Computed values

Calculations on an O atom (bonded to 3 In and 1 Ga; 3.17 Å from the defect) at an O vacancy (charge 0; the missing O was bonded to 2 In and 1 Ga; nearest metals Ga at 1.5 Å, In at 1.9 Å, In at 2.4 Å, In at 3.2 Å and Ga at 3.3 Å) in amorphous In-Ga oxide (In:Ga = 2:1) with r2SCAN meta-GGA (remark: not checked against measurements; a learned potential made the glass; with the core hole its sign may differ) yield an initial-state O 1s binding energy relative to the average for oxygen in the defect-free film of 0.07 eV and a defect-induced initial-state shift in the O 1s binding energy of the same atom of 0.01 eV.

Calculations on the reaction AlH3(N(CH3)3)* → AlH3* + N(CH3)3* on Ir(111) precovered with 2.5 Me-amd per nm² (1.61 nm² cell, Me-amd: N,N'-dimethylacetamidinate) with harmonic transition-state theory on r²SCAN+rVV10//rev-vdW-DF2 (remark: the same calculation in rev-vdW-DF2 missed its lab check on clean surfaces' barriers; it may split as it lands; the barrier may be too high, as the path starts above the reactants' lowest state; may be too fast, as any rise to the separated fragments isn't counted) yield a log10 of the forward rate coefficient in s⁻¹ at 200 °C of -3.6, a log10 of the forward rate coefficient in s⁻¹ at 300 °C of -0.7 and a log10 of the forward rate coefficient in s⁻¹ at 400 °C of 1.4.